First-principles data

[PBE0-D3(BJ)//ωB97X-D3(BJ)] the gas-phase abstraction RhH(CO)4 + Br → Rh(CO)4 + HBr (remark: the same calculation in ωB97M-V missed its lab check on transition metals' reaction enthalpies): reaction enthalpy at 298 K = -86.8 kJ/mol